Calculated properties

Compound & Space group & Case & Theory & Remark & Energy of substitution [eV] \\
\hline
MoS₈W₃ & P6̄m2, No. 187 & Cl incorporated on the S sublattice (site 2 of 4), 1 out of 24 & rVV10 & - & 1.43 \\
beta-CdH₂O₂ & - & In incorporated on the Cd sublattice, biaxially strained by +1% in the ordered crystal's own (0001) plane, 1 out of 6 & PET-OMat-S (machine-learned potential) & doubtful: it includes the strain energy of another functional's geometry & -0.14 \\